First-principles data

Task: estimate the r2SCAN+rVV10 result for tetragonal CdCoSe₂ (P4̄m2) (remark: not the ground state).
Answer: formation energy per atom -0.24 eV/atom

Q: What does HSE06 hybrid DFT give for tetragonal OSSb (I4/mmm) (remark: doubtful: it includes the strain energy of another functional's geometry)?
A: The formation energy per atom is -0.63 eV/atom.